First-principles data

r2SCAN+rVV10 run on alpha-AlC2Ti3, (20-21) slab finished: surface energy = 2.51 J/m²
optB86b-vdW run on ZnSb2F8 (C2/m) finished: formation energy = -2.38 eV per atom
r2SCAN+DMFT at 600 K with a fixed double counting, paramagnetic, from the conductivity under 0.5 eV run on hexagonal MnOs (#187), double counting: fixed, bands: r2scan, kelvin: 600, wavelength: 5000 finished: plasma energy of the conductivity under 0.5 eV by DMFT = 6.00 eV
PBEsol run on orthorhombic BCV2 (#63) finished: volume = 8.9 Å³ per atom
r²SCAN run on cubic In5La3O12 (#230) finished: formation energy = -2.52 eV per atom
r2SCAN, from the Fermi surface run on hexagonal SiTa2V3 (#194) finished: mean plasma frequency = 3.45 eV
r²SCAN run on tetragonal Cu4Si2Y (#136), (211) slab finished: surface energy = 1.44 J/m²
r2SCAN+rVV10 run on Zn2InSe4 (I-4), (100) surface finished: surface energy = 0.27 J/m²